Q: What does HSE give for YSO (P1) (Cm order with 64% unlike pairs) (remark: doubtful: it includes the strain energy of another functional's geometry)?
A: The ΔE relative to the Cm ordered structure (82% unlike pairs) is 35.42 meV/atom.